Li₂Ta₄O₁₁ (space group R-3c) / PBEsol / hole mass (harmonic mean over directions): 1.262 m_e